Computed values

compound  system  theory  remark  result
Pt(111)-(2×2) with 0.25 ML of O in fcc sites  C atom (in C8H10O2Ru; bonded to 2 H, C and Ru; one of 2 alike) of the adsorbed product of the step Ru(dmbd)(CO)3 → Ru(dmbd)(CO)2* + CO* (dmbd = 2,3-dimethylbutadiene), surface coverage 0.94 nm⁻²  r2SCAN ΔSCF on r2SCAN+rVV10 geometries  its lab check passed, but had no case like this; the program warned about the relaxation's electronic state; the product may have lower forms  BE(C 1s) relative to the Fermi edge with single-line experimental calibration 283.77 eV
fluorinated wurtzite ZnO(10-10) (F coverage 11.9 nm⁻²)  C atom (in CH3; bonded to 3 H, and to Zn of the surface) of reacted InMe3 (split into C2H6In (on F and O) and CH3 (on Zn)), surface coverage 0.75 nm⁻²  PBEsol ΔSCF on r2SCAN+rVV10 geometries  its lab check passed, but had no case like this; the surface is metastable, as it has a lower form; other products may be lower  C 1s binding energy (referenced to the vacuum level of the adsorbate-free surface, calibrated to one measured line) 289.89 eV
clean TiN(100)  C atom (in CH3AlCl; bonded to 3 H and Al) of the adsorbed product of the step AlMe2Cl → AlMeCl* + Me*, surface coverage 0.86 nm⁻²  r2SCAN ΔSCF on r2SCAN+rVV10 geometries  its lab check passed, but had no case like this; the program warned about the relaxation's electronic state; the product may have lower forms  BE(C 1s) relative to the Fermi edge with single-line experimental calibration 284.25 eV
unfunctionalized (0001) face of hexagonal La2O3  C atom (bonded to 3 H and O) of intact adsorbed MeOH, surface coverage 0.83 nm⁻²  HSE06 ΔSCF on r2SCAN+rVV10 geometries  its lab check passed, but had no case like this; at best metastable, as a reacted form is lower; a little less sure, as it converged slowly  C 1s binding energy (referenced to the vacuum level of the adsorbate-free surface, calibrated to one measured line) 291.20 eV
pristine (10-10) facet of β-phase Si3N4  C atom (bonded to 2 H, C and O) of intact adsorbed EtOH, surface coverage 0.76 nm⁻²  HSE06 ΔSCF on r2SCAN+rVV10 geometries  its lab check passed, but had no case like this; a bond of the surface opens; less sure, as electrons probably drifted into a level that the hole pulls down  C 1s binding energy (referenced to the vacuum level of the adsorbate-free surface, calibrated to one measured line) 294.10 eV
clean C54 TiSi2(001) surface  C atom (in C9H24N3Ti; bonded to 3 H and N; C-N 1.47 Å; one of 2 alike) of reacted Ti(NEtMe)4 (split into C9H24N3Ti (on Si and Ti) and C3H8N (on Ti)), surface coverage 0.64 nm⁻²  PBEsol ΔSCF on r2SCAN+rVV10 geometries  its lab check passed, but had no case like this; the thin slab distorts; the surface is metastable, as it has a lower form; other products may be lower  BE(C 1s) relative to the Fermi edge with single-line experimental calibration 285.38 eV
hydroxylated monoclinic HfO2(-111), with 2.3 terminal OH, 2.3 bridging OH and 2.3 H2O per nm²  C atom (bonded to 2 H, N and C; one of 4 alike) of intact adsorbed Hf(NEtMe)4, coverage 0.76 per nm²  r2SCAN ΔSCF on r2SCAN+rVV10 geometries  its lab check passed, but had no case like this; at best metastable, as a reacted form is lower; a bond of the surface opens  C 1s binding energy (referenced to the vacuum level of the adsorbate-free surface, calibrated to one measured line) 290.01 eV
Mo(110) (clean surface)  C atom (bonded to 3 C, and to Mo of the surface) of intact adsorbed Pt(MeCp)Me3, surface coverage 0.89 nm⁻²  RPBE ΔSCF on r2SCAN+rVV10 geometries  its lab check passed, but had no case like this; partly dissociated, with a bond stretched by over 18%  BE(C 1s) relative to the Fermi edge with single-line experimental calibration 284.67 eV
Al2O3 (amorphous, 7.2 surface OH per nm²)  C atom (in C16H41N4Ta; bonded to 3 H and C; one of 9 alike) of reacted Ta(NtBu)(NEt2)3 (turned into C16H41N4Ta (with H2 from the slab, on O)), surface coverage 0.45 nm⁻²  HSE06 ΔSCF on r2SCAN+rVV10 geometries  its lab check passed, but had no case like this; one small patch, and a learned potential made the glass; the surface is metastable, as it has a lower form; other products may be lower  C 1s binding energy (referenced to the vacuum level of the adsorbate-free surface, calibrated to one measured line) 289.80 eV
bare Ru(0001)  C atom (bonded to H, O and 2 C; C-O 1.42 Å, C-C 1.52 Å) of intact adsorbed Hf(OiPr)4, coverage 0.63 per nm²  r2SCAN ΔSCF on r2SCAN+rVV10 geometries  its lab check passed, but had no case like this; a charge-transfer final state, so the main line may lie higher  BE(C 1s) relative to the Fermi edge with single-line experimental calibration 286.39 eV
GaN(0001) with 0.75 ML NH2 and 0.25 ML NH3 together capping every top Ga atom  C atom (in C5HF6O2, which has no bond to the surface; bonded to H and 2 C) of reacted hexafluoroacetylacetone (enol) (split into C5HF6O2 (with no bond to the surface) and H (on N)), surface coverage 0.95 nm⁻²  r2SCAN ΔSCF on r2SCAN+rVV10 geometries  its lab check passed, but had no case like this; the slab has an unscreened polarization field; the slab's own field lowers the top's lines by roughly 0.2 eV against the substrate's; other products may be lower  C 1s binding energy (referenced to the vacuum level of the adsorbate-free surface, calibrated to one measured line) 288.36 eV
amorphous SiO2 bearing 2.1 trimethylsiloxy (OSiMe3) groups and 2.1 OH per nm²  C atom (in C4H8O; bonded to 3 H and C) of reacted butanal (turned into C5H11O (with CH3 from the slab, on Si)), surface coverage 0.69 nm⁻²  HSE06 ΔSCF on r2SCAN+rVV10 geometries  its lab check passed, but had no case like this; one small patch, and a learned potential made the glass; the surface is metastable, as it has a lower form; other products may be lower  C 1s binding energy (referenced to the vacuum level of the adsorbate-free surface, calibrated to one measured line) 289.51 eV
(100)-oriented Si0.5Ge0.5 in the 2×1 dimer reconstruction with one chemisorbed Cl at every dimer atom  C atom (in C4H10AlO; bonded to 3 H and C; one of 2 alike) of reacted AlMe2(OiPr) (split into C4H10AlClO (with Cl from the slab, with no bond to the surface) and CH3 (on Ge)), surface coverage 0.82 nm⁻²  PBEsol ΔSCF on r2SCAN+rVV10 geometries  its lab check passed, but had no case like this; one random arrangement of the alloy; other products may be lower  C 1s binding energy (referenced to the vacuum level of the adsorbate-free surface, calibrated to one measured line) 289.50 eV
hydroxyl-terminated MgO(111) with 13.1 bridging OH groups per square nanometer  C atom (in C5H5MgO3; bonded to H, O and 2 C; one of 2 alike) of the adsorbed product of the step O-Mg(C5H5)* + O3 → O-Mg(C5H5O3)* (earlier: MgCp2 binds at O-H and loses Cp as CpH), surface coverage 1.09 nm⁻²  PBEsol ΔSCF on r2SCAN+rVV10 geometries  its lab check passed, but had no case like this; the product may have lower forms  C 1s binding energy (referenced to the vacuum level of the adsorbate-free surface, calibrated to one measured line) 289.37 eV
hydroxylated anatase TiO2 (001) facet with 4.7 singly coordinated OH groups per nm²  C atom (bonded to 3 H and C) of intact adsorbed BuOH, surface coverage 0.78 nm⁻²  r2SCAN ΔSCF on r2SCAN+rVV10 geometries  the real surface's full reconstruction is left out  C 1s binding energy (referenced to the vacuum level of the adsorbate-free surface, calibrated to one measured line) 290.14 eV
Cu(111) (clean surface)  C atom (bonded to 3 H and N) of intact adsorbed HNEtMe, surface coverage 1.14 nm⁻²  PBEsol ΔSCF on r2SCAN+rVV10 geometries  its lab check passed, but had no case like this  BE(C 1s) relative to the Fermi edge with single-line experimental calibration 285.69 eV